Compound & Method & Remark & Result \\
\hline
amorphous Ge$_{31}$As$_{27}$Te$_{28.1}$Se$_{13.9}$ & a learned potential & - & density 4.945 g/cm³; number density 33.24 atoms/nm³; mean coordination 2.944 \\
Fe$_{72}$B$_{28}$ glass & DFT (r2SCAN) & a learned potential made the glass & density 7.183 g/cm³; mean coordination 12.0; mean bond length 2.421 Å; formation energy -0.0142 eV/atom \\
amorphous Al86La14 oxide & r2SCAN+rVV10 & a learned potential made the glass & density 3.750 g/cm³; Young's modulus 134 GPa; mean coordination of the cations 4.83; mean bond length 1.944 Å; formation energy -3.31 eV/atom \\
amorphous Si$_{0.68}$Al$_{0.2}$La$_{0.12}$O$_{1.293}$N$_{0.365}$ & a learned potential & - & density 3.114 g/cm³; number density 74.44 atoms/nm³; mean coordination of the cations 4.378 \\
amorphous Ge$_{48}$Te$_{36}$Se$_{16}$ & r2SCAN+rVV10 & a learned potential made the glass & density 5.334 g/cm³; Young's modulus 29.4 GPa; mean coordination 2.97; mean bond length 2.661 Å; formation energy -0.000303 eV/atom \\
Fe$_{63}$Zr$_{20}$P$_{17}$ glass & DFT (r2SCAN) & a learned potential made the glass & density 6.945 g/cm³; formation energy -0.272 eV/atom \\
amorphous 66.7SiO$_{2}$·17.3P$_{2}$O$_{5}$·16B$_{2}$O$_{3}$ & r2SCAN+rVV10 & a learned potential made the glass & density 2.259 g/cm³; Young's modulus 53.8 GPa; mean coordination of the cations 3.82; mean bond length 1.550 Å; formation energy -2.66 eV/atom \\
amorphous 77.1SiO$_{2}$·6.7La$_{2}$O$_{3}$·11.2CaO·5P$_{2}$O$_{5}$ & r2SCAN+rVV10 & a learned potential made the glass & density 2.997 g/cm³; Young's modulus 63.1 GPa; mean coordination of the cations 4.52; mean bond length 1.875 Å; formation energy -3.05 eV/atom \\
amorphous Co73Nb16Si11 & DFT (r2SCAN) & a learned potential made the glass & density 8.441 g/cm³; mean coordination 12.4; mean bond length 2.578 Å; formation energy -0.0418 eV/atom \\
amorphous 40.9Ga$_{2}$O$_{3}$·40.9In$_{2}$O$_{3}$·18.2ZnO & r2SCAN+rVV10 & a learned potential made the glass & density 6.202 g/cm³; Young's modulus 117 GPa; mean coordination of the cations 5.11; mean bond length 2.042 Å; formation energy -1.88 eV/atom \\
amorphous Si$_{0.77}$Y$_{0.23}$O$_{1.442}$N$_{0.295}$ & r2SCAN+rVV10 & a learned potential made the glass & density 3.189 g/cm³; Young's modulus 99.0 GPa; mean coordination of the cations 4.55; mean bond length 1.878 Å; formation energy -2.79 eV/atom \\
amorphous Hf$_{0.66}$Si$_{0.34}$O$_{1.195}$N$_{0.537}$ & r2SCAN+rVV10 & a learned potential made the glass & density 7.498 g/cm³; Young's modulus 149 GPa; mean coordination of the cations 5.38; mean bond length 2.020 Å; formation energy -2.79 eV/atom \\
amorphous Ge$_{26}$Te$_{10}$Se$_{64}$ & r2SCAN+rVV10 & a learned potential made the glass & density 4.266 g/cm³; Young's modulus 13.0 GPa; mean coordination 2.52; mean bond length 2.408 Å; formation energy -0.146 eV/atom \\
amorphous Ge$_{16}$Te$_{50}$S$_{34}$ & r2SCAN+rVV10 & a learned potential made the glass & density 4.443 g/cm³; Young's modulus 18.4 GPa; mean coordination 2.37; mean bond length 2.487 Å; formation energy -0.0621 eV/atom \\
amorphous 48.2In$_{2}$O$_{3}$·33.6Ga$_{2}$O$_{3}$·18.2ZnO & r2SCAN+rVV10 & a learned potential made the glass & density 6.205 g/cm³; Young's modulus 106 GPa; mean coordination of the cations 5.06; mean bond length 2.052 Å; formation energy -1.84 eV/atom \\
amorphous Ge$_{50}$S$_{50}$ & r2SCAN+rVV10 & a learned potential made the glass & density 3.679 g/cm³; Young's modulus 35.2 GPa; mean coordination 2.96; mean bond length 2.372 Å; formation energy -0.165 eV/atom \\
amorphous Hf$_{0.46}$Al$_{0.32}$Si$_{0.22}$O$_{1.271}$N$_{0.38}$ & r2SCAN+rVV10 & a learned potential made the glass & density 6.407 g/cm³; Young's modulus 150 GPa; mean coordination of the cations 5.08; mean bond length 1.965 Å; formation energy -2.89 eV/atom \\
amorphous 63.9SnO$_{2}$·31.4ZnO·4.7In$_{2}$O$_{3}$ & r2SCAN+rVV10 & a learned potential made the glass & density 6.389 g/cm³; Young's modulus 114 GPa; mean coordination of the cations 5.40; mean bond length 2.061 Å; formation energy -1.72 eV/atom \\
amorphous Sb40Ge13Se47 & r2SCAN+rVV10 & a learned potential made the glass & density 5.238 g/cm³; Young's modulus 21.5 GPa; mean coordination 2.73; mean bond length 2.636 Å; formation energy -0.109 eV/atom \\
amorphous 71HfO$_{2}$·21.5ZrO$_{2}$·7.5Lu$_{2}$O$_{3}$ & r2SCAN+rVV10 & a learned potential made the glass & density 8.685 g/cm³; Young's modulus 143 GPa; mean coordination of the cations 6.48; mean bond length 2.132 Å; formation energy -3.73 eV/atom \\
amorphous Ga$_{10}$As$_{16}$Te$_{74}$ & r2SCAN+rVV10 & a learned potential made the glass & density 5.529 g/cm³; Young's modulus 20.8 GPa; mean coordination 2.59; mean bond length 2.715 Å; formation energy 0.0143 eV/atom \\
amorphous Sn51In29Si20 oxide & r2SCAN+rVV10 & a learned potential made the glass & density 5.788 g/cm³; Young's modulus 107 GPa; mean coordination of the cations 5.34; mean bond length 2.025 Å; formation energy -1.99 eV/atom \\
amorphous 74.6SnO$_{2}$·8.1Ga$_{2}$O$_{3}$·11.9SiO$_{2}$·5.4GeO$_{2}$ & r2SCAN+rVV10 & a learned potential made the glass & density 5.880 g/cm³; Young's modulus 121 GPa; mean coordination of the cations 5.45; mean bond length 2.000 Å; formation energy -1.88 eV/atom \\
amorphous 82ZnO·9.3In$_{2}$O$_{3}$·8.7SnO$_{2}$ & r2SCAN+rVV10 & a learned potential made the glass & density 5.994 g/cm³; Young's modulus 96.9 GPa; mean coordination of the cations 4.58; mean bond length 2.031 Å; formation energy -1.61 eV/atom \\